First-principles data

The (0001) surface of Ag3Zn3In in P63/m, hexagonal (slab thickness = 4.6 Å) was studied in r2SCAN (remark: doubtful), where its DOS within ~0.2 eV of EF equals 0.512 states/eV per atom. Within r2SCAN, Sc3PdNi2 in P4/mmm, tetragonal is found to have a DOS within ~0.2 eV of EF of 0.582 states/eV per atom.